{"formula": "near-interface interstitial H atom in the Al2O3-on-Al0.25Ga0.75N(0001) stack", "case": "1.4 Å into the amorphous Al2O3 from interface 1, the Ga face, (0001), of Al0.25Ga0.75N against Al2O3, bonded to 1 H at charge +1, bonded to 1 Al + 1 Ga at charge -1", "xc": "HISS", "remark": "one site in one model; the defect moves or rebonds away from this site; its depth differs with its charge; the same calculation in HSE06 missed its lab check", "transition level above valence band of Al0.25Ga0.75N (+1/-1) [eV]": 3.39}